Computed values

Compound & Space group & Case & Method & Remark & Result \\
\hline
KSbF6 & P-31c & - & r²SCAN & - & formation energy -2.76 eV/atom \\
hexagonal NaSe & P-6m2 & - & r²SCAN & - & volume 26.0 Å³/atom \\
PbB2O3F2 & Iba2 & - & GGA-PBEsol & - & net magnetic moment 0.00 μB/atom \\
xenotime-type LuAsO$_{4}$ & - & - & HSE & - & theoretical least direct gap 6.03 eV; density 6.86 g/cm³ \\
tetragonal La$_{2}$MnO$_{4}$ & I4/mmm & - & r²SCAN & the magnetic order is undecided & largest atomic moment 3.72 μB; magnetisation 0.00 T; size of the spin polarisation at Fermi level 0.0 %; lead of parallel spins over the best other order -1 meV per magnetic atom \\
YBS3 & Pna21 & - & HSE & - & theoretical least direct gap 3.35 eV; density 3.40 g/cm³ \\
hexagonal Co$_{3}$PtN & P6$_{3}$/mmc & - & r²SCAN & - & largest atomic moment 1.81 μB; magnetisation 0.00 T; size of the spin polarisation at Fermi level 0.0 %; lead of parallel spins over the best other order -39 meV per magnetic atom \\
YOsIrB2 & C2/c & - & r²SCAN & - & bulk modulus 209 GPa \\
BeCr2O7 & P42/m & no spin & r2SCAN+U & - & density 1.50 g/cm³ \\
orthorhombic VO$_{2}$ & Pca2$_{1}$ & - & r2SCAN+U & - & largest atomic moment 0.84 μB; magnetisation 0.40 T; lead of parallel spins over the best other order 20.2 meV per magnetic atom \\
hexagonal LiZnGe & P-6m2 & - & r²SCAN & - & net magnetic moment 0.00 μB/atom \\
tetragonal YBi$_{2}$O$_{4}$Br & P4/mmm & - & r2SCAN+rVV10 & - & net magnetic moment 0.00 μB/atom \\
monoclinic BeB$_{2}$O$_{4}$ & Cc & spin-paired calculation & r²SCAN & - & theoretical least direct gap 8.43 eV \\
monoclinic CsAuSb & C2/m & - & r²SCAN & - & formation energy -0.54 eV/atom \\
Pd3S4Cl2 & C2/m & - & r2SCAN+rVV10 & - & volume 20.1 Å³/atom \\
cubic K$_{2}$LiTlCl$_{6}$ & Fm-3m & - & an optimally tuned hybrid (PBE-based) & - & tuned share of exact exchange at short range 40.6 %; spread of the Wannier function that it's tuned on 1.36 Å² \\
monoclinic Rb$_{2}$KIrO$_{6}$ & C2/m & - & r²SCAN & - & net magnetic moment 0.00 μB/atom \\
tetragonal BiRhO$_{4}$ & I4$_{1}$md & - & r²SCAN & - & volume 12.3 Å³/atom \\
triclinic Ir$_{2}$F$_{9}$ & P1 & - & r²SCAN & - & formation energy -1.56 eV/atom \\
monoclinic Mn$_{3}$Fe$_{2}$B$_{2}$ & C2/c & - & r²SCAN & - & formation energy -0.11 eV/atom \\
trigonal LiAlVF$_{6}$ & P312 & - & r2SCAN+U & - & net magnetic moment 0.00 μB/atom \\
Li2CN2 & I4/mmm & - & HSE & - & theoretical band gap 4.89 eV \\
cubic InZrF$_{6}$ & Fm-3m & - & r²SCAN & - & largest atomic moment 0.23 μB; magnetisation 0.00 T; lead of parallel spins over the best other order -24 meV per magnetic atom \\
orthorhombic PtS$_{2}$ & Pbca & - & r2SCAN+rVV10 & - & net magnetic moment 0.00 μB/atom \\